Calculated properties

crystal & symmetry & system & theory & result \\
\hline
Ti3TaN & Pm & (100) surface & r²SCAN & surface energy 2.48 J/m2 \\
Mg1 Na2 O4 Si1 & Pc & temperature: 300 & GGA-PBEsol & lattice thermal conductivity in its best direction at 300 K by the Boltzmann equation in PBEsol 6.68 W/(m K); mean lattice thermal conductivity with one isotope of each element at 300 K by the Boltzmann equation in PBEsol 5.57 W/(m K); share of the heat-carrying phonons' scattering that is by four-phonon collisions at 300 K by the Boltzmann equation in PBEsol 9.8 %; free path beyond which half of the heat is carried at 300 K by the Boltzmann equation in PBEsol 42.7 nm; lattice thermal conductivity along a at 300 K by the Boltzmann equation in PBEsol 5.34 W/(m K); lattice thermal conductivity along b at 300 K by the Boltzmann equation in PBEsol 4.68 W/(m K) \\